formula	space group	experiment	theory	result
lithium metaborate (LiBO$_2$)	R32, No. 155	LiBO2 (P21/c): density = 2.18 g/cm³	r²SCAN	mass density 2.44 g cm⁻³; energy relative to competing phases 99 meV/atom; cohesive energy E$_c$ 5.83 eV atom⁻¹
Mn(AsF6)2	I-42d	-	r2SCAN+U	mass density 3.34 g cm⁻³; energy relative to competing phases -53 meV/atom